Simulation summary

CH$_{3}$CHCH$_{2}$* → CH$_{2}$CHCH$_{2}$* + H* on Ir(211) already carrying 7.3 × 10¹⁴ CO/cm², cell cross-section 1.09 nm^2
functional: harmonic transition-state theory on RPBE//rev-vdW-DF2
remark: the layer rearranges into a higher form than its reference, and a lower one may exist; the layer rearranges into a lower form than its reference; the layer has a lower arrangement that the search missed; the barrier may be too high, as the path starts above the reactants' lowest state
log10 of the backward rate constant in s⁻¹ (300 °C, per site at unit coverages): 7.6